Computed values

* MoO2(C2H4)Br* → MoO2Br* + C2H4* on Mo(110): harmonic transition-state theory on rev-vdW-DF2 (remark: this method missed its lab check on barriers) log10(kf/s⁻¹) at 200 °C 8.1, log10(kf/s⁻¹) at 300 °C 9.1, log10(kf/s⁻¹) at 400 °C 9.7, log10(k_rev/s⁻¹) at 300 °C, per site at unit coverages 7.1
* elementary step CCCC_ad → 2 C2_ad on Si-terminated NbSi2(10-12): harmonic transition-state theory on optB88-vdW//rev-vdW-DF2 (remark: the same calculation in rev-vdW-DF2 missed its lab check on barriers) log10(kf/s⁻¹) at 200 °C -0.2, log10(kf/s⁻¹) at 300 °C 2.3, log10(kf/s⁻¹) at 400 °C 4.0, log10(k_rev/s⁻¹) at 300 °C, per site at unit coverages 9.4
* reaction Ta(CH3NCH2)(N(CH3)2)4* → Ta(N(CH3)2)4* + CH3NCH2* on Al-terminated Al3Ta(110): harmonic transition-state theory on RPBE//rev-vdW-DF2 log10(kf/s⁻¹) at 200 °C 9.3, log10(kf/s⁻¹) at 300 °C 10.2, log10(kf/s⁻¹) at 400 °C 10.8, log10(k_rev/s⁻¹) at 300 °C, per site at unit coverages 11.2
* Mo(NH)(CO)* dissociation to Mo(CO)* + NH* on β-Mo2N(001) (Mo/N termination): harmonic transition-state theory on r²SCAN+rVV10//rev-vdW-DF2 (remark: the same calculation in rev-vdW-DF2 missed its lab check on barriers) log10(kf/s⁻¹) at 200 °C 2.7, log10(kf/s⁻¹) at 300 °C 4.7, log10(kf/s⁻¹) at 400 °C 6.0, log10(k_rev/s⁻¹) at 300 °C, per site at unit coverages 9.7
* the reaction Ru(chd)(CO)3* + O* → Ru(cyclo[CH2CHCHCHCHCH])(CO)3* + OH* on Ru(10-11), chd: 1,3-cyclohexadiene: harmonic transition-state theory on rev-vdW-DF2 (remark: this method missed its lab check on barriers; a lower path, on which other bonds change too, may exist) lg(kf/s⁻¹) at 200 °C, site-normalised, unit coverages -2.4, lg(kf/s⁻¹) at 300 °C, site-normalised, unit coverages 0.3, lg(kf/s⁻¹) at 400 °C, site-normalised, unit coverages 2.1, log10(k_rev/s⁻¹) at 300 °C, per site at unit coverages 0.7
* the reaction N2H4* → NH2NH* + H* on Rh(111) precovered with 2.0 CH2CHCH2 per nm², 1.01 nm² cell: harmonic transition-state theory on optB88-vdW//rev-vdW-DF2 (remark: the same calculation in rev-vdW-DF2 missed its lab check on clean surfaces' barriers) log10(kf/s⁻¹) at 200 °C 5.8, log10(kf/s⁻¹) at 300 °C 6.8, log10(kf/s⁻¹) at 400 °C 7.6, log10(k_rev/s⁻¹) at 300 °C, per site at unit coverages 3.8
* the reaction NH* + O* → OH* + N* on Co/Si-terminated CoSi(100): harmonic transition-state theory on r²SCAN+rVV10//rev-vdW-DF2 (remark: the same calculation in rev-vdW-DF2 missed its lab check on barriers; the energy of spin polarization is rev-vdW-DF2's; the slab's lower magnetic state isn't used) lg(kf/s⁻¹) at 200 °C, site-normalised, unit coverages 4.5, lg(kf/s⁻¹) at 300 °C, site-normalised, unit coverages 6.0, lg(kf/s⁻¹) at 400 °C, site-normalised, unit coverages 7.0, log10(k_rev/s⁻¹) at 300 °C, per site at unit coverages 8.3
* SiH3N(CH3)2_ads → SiH2N(CH3)2_ads + H_ads step on the Ru/Si-terminated surface of CsCl-type RuSi(110): harmonic transition-state theory on optB88-vdW//rev-vdW-DF2 (remark: the same calculation in rev-vdW-DF2 missed its lab check on barriers; the saddle has no imaginary mode on a rigid slab; it probably has a faster way to split) log10(kf/s⁻¹) at 200 °C 12.3, log10(kf/s⁻¹) at 300 °C 12.4, log10(kf/s⁻¹) at 400 °C 12.5, log10(k_rev/s⁻¹) at 300 °C, per site at unit coverages 11.0, log10 of the fraction of gas-phase collisions with the surface that lead to reaction at 300 °C 0.0